Simulation summary

| Compound | Space group | System | Functional | Remark | Result |
|---|---|---|---|---|---|
| gas-phase dissociation Si(OMe)2(OEt) → Si(OMe)2 + OEt | - | - | CCSD(T)//ωB97X-D3(BJ) | not checked against measurements; a structure keeps a stray imaginary mode | D_0 2.83 eV |
| amorphous In-Ga oxide (In:Ga = 1:5) | - | In atom (bonded to 6 O; to 5 O without the defect; 3.19 Å from the defect) at interstitial H (charge -1; as a hydroxyl; nearest metals Ga at 2.4 Å, Ga at 2.7 Å, In at 2.7 Å, Ga at 2.8 Å and In at 3.2 Å) | LAK on r²SCAN geometries | such values missed their lab check, which had only other elements; a learned potential made the glass; it may ionize in a larger cell; metals trap two of the electrons, and in HSE06 such forms are almost never as stable as charge +1 | ¹¹⁵In quadrupolar coupling constant C_Q 260 MHz |
| tungstia (WO<sub>3</sub>) | P2<sub>1</sub>/c | Br substituting for O, 4e Wyckoff site, 2 W neighbours, mean distance 1.97 Å | r²SCAN with HSE06 band edges | a charge may not be stable; a further charge may be stable; this method missed its lab check | q<sub>max</sub> (stable charge states) 5 e |
| bilayer of a-HfO<sub>2</sub> on top of a-SiO<sub>2</sub> | - | O atom (bonded to 1 H at 1.01 Å, 1 Si at 1.65 Å and 1 Hf at 2.24 Å; bonded to the added H; 0.2 Å into the amorphous HfO2 from the interface) at interstitial H (charge +1; 0.1 Å into the amorphous SiO2 from the interface) in a stack | r²SCAN ΔSCF on HSE06 geometries | atoms' shifts narrowly missed their lab check; one small model of the interface | O 1s core-level shift relative to the same atom in the defect-free structure 2.50 eV |